Computed values

Formula	Theory	First-neighbour Ir distance at the step foot [Å]	q_Bader at the step foot [e]	Magnitude of the Hirshfeld-partitioned spin moment at the step foot [Bohr magnetons]
Pd monomer at a close-packed step on Ir(100)	r2SCAN+rVV10	2.63	0.05	0.00